Calculated properties

formula; system; method; remark; core-level O 1s binding energy (from the vacuum level of the adsorbate-free surface, calibrated to one measured line) [eV]; core-level O 1s binding-energy shift (relative to the substrate's own line) [eV]; initial-state part of the O 1s shift (relative to the substrate's own line) [eV]; final-state (screening) part of the O 1s shift (relative to the substrate's own line) [eV]
amorphous SiO2 with 4.1 OH groups/nm²; "surface O atom (bonded to 2 Si, and to Zr of the adsorbate; 1.2 Å below the adsorbate-free surface's top heavy atom; one of 2 alike) beside intact adsorbed Zr(NMe2)4, coverage 0.69 × 10¹⁴ cm⁻²"; r²SCAN ΔSCF on r²SCAN+rVV10 geometries; "its lab check passed, but had no case like this; one small patch, and a learned potential made the glass; the surface is metastable, as it has a lower form; at best metastable, as a reacted form is lower"; 537.52; -0.68; -0.35; -0.33